First-principles data

crystal	space group	case	functional	remark	isotropic ²⁹Si hyperfine coupling a [MHz]	axial ²⁹Si hyperfine coupling b (A∥ = a + 2b) [MHz]
diamond cubic Si	Fd-3m	defect pair of O in an interstitial position and a lattice vacancy (O_{i}–Vac_{Si}), charge -1, spin 1/2, about C2v symmetry, nucleus: Si with 4 Si at 2.35 to 2.36 Å, 3.94 Å from the atom with the most spin, mean of 4 alike	DFT-HSE06	the isotropic part lacks core polarization	-16.1	-2.15
α-quartz SiO2	P3_221	defect pair of an O vacancy defect and Ge replacing Si (Vac_{O}–Ge_{Si}), charge -1, spin 1/2, about C1 symmetry, nucleus: Si with 4 O at 1.57 to 1.63 Å, 3.27 Å from the atom with the most spin	DFT-HSE06	a lower, rearranged state exists; the isotropic part lacks core polarization	-32.8	-2.50
beta-Si3N4	-	Au replacing Si (Au_{Si}), charge +1, spin 1, about C1 symmetry, nucleus: Si with 4 N at 1.70 to 1.76 Å, 1.76 Å from the atom with the most spin	PBEsol on HSE06 geometries	the isotropic part lacks core polarization	2.83	-0.23
4H-SiC	P6_3mc	defect pair of a C vacancy defect and P replacing Si (Vac_{C}–P_{Si}), 4H polytype, charge 0, spin 1/2, on the quasi-cubic site of C and the quasi-cubic site of Si, about Cs symmetry, nucleus: Si with 4 C at 1.88 to 1.89 Å, 3.06 Å from the atom with the most spin, mean of 2 alike	r²SCAN on HSE06 geometries	the isotropic part lacks core polarization	-31.9	-2.33